Simulation summary

At the r2SCAN level, Cr2Mn6Cu3Al8Si10 [I4/mmm] shows a K<sub>0</sub> of 182 GPa. According to r2SCAN, BeTiSi [Pnma] has a K<sub>0</sub> of 145 GPa. According to r²SCAN+U, NiK<sub>2</sub>O<sub>2</sub> [I4/mmm] has a K<sub>0</sub> of 34 GPa. According to r²SCAN+rVV10, PtSi<sub>2</sub>As<sub>2</sub> [P2<sub>1</sub>/c] has a K<sub>0</sub> of 125 GPa.